We ran r2SCAN+rVV10 on Ba2AsF [P4/nmm] and found that its magnetic moment is 0.00 μB per atom.

We ran r2SCAN+U on F6 K2 Mn1 Na1 [P4/mnc, tetragonal] (remark: the magnetic order is undecided) and found that its magnetic moment is 0.40 μB per atom.

We ran r2SCAN+rVV10 on Br2 Ge1 La2 [P-3m1, trigonal] and found that its magnetic moment is 0.00 μB per atom.

We ran r2SCANh on β-lithium metagallate and found that its magnetic moment is 0.00 μB per atom.

We ran r2SCAN meta-GGA on Ni1 Os1 P2 Ti2 [Pmc21, orthorhombic] and found that its magnetic moment is 0.00 μB per atom.

We ran r2SCAN meta-GGA on Cr1 Cs2 Fe1 S4 [Imm2, orthorhombic] and found that its magnetic moment is 1.00 μB per atom.

When La4 Pt3 [I-43d, cubic] is calculated with DFT (PBE), the magnetic moment is 0.00 μB per atom.

When YBCO (Ba2YCu3O7) is calculated with DFT (PBE), the magnetic moment is 0.00 μB per atom.

When Ag1 Li1 Mg2 [Fm-3m, cubic] is calculated with r2SCAN meta-GGA, the magnetic moment is 0.00 μB per atom.

When Ag2 Bi1 Se4 Y1 [Cmm2, orthorhombic] is calculated with r2SCAN+rVV10, the magnetic moment is 0.00 μB per atom.

When Ba1 Co1 La1 O4 [P4/nmm, tetragonal] is calculated with r2SCAN meta-GGA, the magnetic moment is 0.00 μB per atom.

We ran r2SCAN+rVV10 on Cl4 Cs1 Tl3 [P4/mmm, tetragonal] and found that its magnetic moment is 0.00 μB per atom.

When ThRhP [P-3m1] is calculated with r2SCAN meta-GGA, the magnetic moment is 0.00 μB per atom.

When Mo1 Ni2 Si2 W1 [Cmc21, orthorhombic] is calculated with r2SCAN meta-GGA, the magnetic moment is 0.00 μB per atom.

We ran r2SCAN meta-GGA on Br9 Rb3 W2 [R3m, rhombohedral] and found that its magnetic moment is 0.00 μB per atom.

When Mn1 Ni1 O4 Sn1 [Imma, orthorhombic] is calculated with r2SCAN+U, the magnetic moment is 0.43 μB per atom.